Computed values

Q: What does DFT (r2SCAN) give for orthorhombic aluminium arsenate (Cmmm) (temperature: 300)?
A: The lattice thermal conductivity in its best direction at 300 K by the Boltzmann equation in r2SCAN is 69.33 W/(m K), the mean lattice thermal conductivity with one isotope of each element at 300 K by the Boltzmann equation in r2SCAN is 49.14 W/(m K), the share of the heat-carrying phonons' scattering that is by four-phonon collisions at 300 K by the Boltzmann equation in r2SCAN is 3.3 %, the free path beyond which half of the heat is carried at 300 K by the Boltzmann equation in r2SCAN is 67.0 nm, the lattice thermal conductivity along a at 300 K by the Boltzmann equation in r2SCAN is 25.69 W/(m K) and the lattice thermal conductivity along b at 300 K by the Boltzmann equation in r2SCAN is 52.10 W/(m K).

Q: What does DFT (r2SCAN) give for PtSnS (P213) (temperature: 300)?
A: The lattice thermal conductivity in its best direction at 300 K by the Boltzmann equation in r2SCAN is 12.51 W/(m K), the mean lattice thermal conductivity with one isotope of each element at 300 K by the Boltzmann equation in r2SCAN is 12.94 W/(m K), the share of the heat-carrying phonons' scattering that is by four-phonon collisions at 300 K by the Boltzmann equation in r2SCAN is 5.2 %, the free path beyond which half of the heat is carried at 300 K by the Boltzmann equation in r2SCAN is 108.7 nm, the lattice thermal conductivity along a at 300 K by the Boltzmann equation in r2SCAN is 12.51 W/(m K) and the lattice thermal conductivity along b at 300 K by the Boltzmann equation in r2SCAN is 12.51 W/(m K).